First-principles data

Compound, Space group, experimental value, Functional, Computed E_gap [eV]
(H3O)AlF4, P2_1, -, HSE06 hybrid DFT, 9.5
WO3, I4/mcm, WO3 (P21/c): band gap 2.7 eV, DD-r²SCANH with spin-orbit coupling, 1.8
Th2O3F2, Cmmm, -, r2SCAN meta-GGA, 4.3
BeCN2, R3m, -, HSE06 hybrid DFT, 4.3
Ba4Sb2O, I4mm, -, HSE06 hybrid DFT, 1.2
iridarsenite (IrAs2), -, "optical gap 1.0 eV (300 K, direct, approximate)", DFT (PBE), 0.8
MgB2O4, C2, -, PBE0, 7.7
ordered SrSe0.5S0.5, R-3m, -, r²SCANh, 3.3